DFT results

second transition state in the aqueous cleavage of the Si-N bond of Si(OH)3-NH2 (a cluster model of silicon nitride) by acetic acid, 3 further explicit waters, etchant at 1 mol/L, associative path; at this point: Si-N breaks by ωB97M-V/SMD//B3LYP-D4 => Si(central)–N(leaving) Wiberg index 0.17, intrinsic atomic orbital (IAO) charge on the Si center 1.89 e, leaving-nitrogen IAO charge -0.83 e
perovskite SrTiO3 with 4 Sr replaced by Y and 4 Ti by Al in a supercell of 8 formula units, single stress-free SQS cell, P1, axes apc ≤ bpc ≤ cpc by DFT-LDA (remark: not checked against measurements; the cell is polar, so this may be a frozen ferroelectric's response; omits the quantum motion that keeps real SrTiO3 non-polar; includes local shifts around the defects) => ionic polarization calculated from formal charges 1.9 μC cm⁻²
gas-phase reaction cod → cyclo[CH2CH2CHCHCH2CHCHCH] + H, cod: 1,5-cyclooctadiene by r2SCAN+rVV10//PBE0-D3(BJ) (remark: not checked against measurements) => reaction enthalpy at 298 K 327.1 kJ/mol
low-density amorphous structure of InGaZnO4 at 4.75 grams per cubic centimetre, In atom (bonded to 5 O; 2.61 Å from the defect) at interstitial H (charge -1; as a hydroxyl; nearest metals Ga at 2.4 Å, In at 2.5 Å, In at 2.6 Å, In at 2.8 Å and Ga at 3.0 Å) by LAK on r2SCAN geometries (remark: such values missed their lab check, which had only other elements; a learned potential made the glass; it may ionize in a larger cell; metals trap two of the electrons, and in HSE06 such forms are almost never as stable as charge +1) => ¹¹⁵In NQCC (C_Q) -175 MHz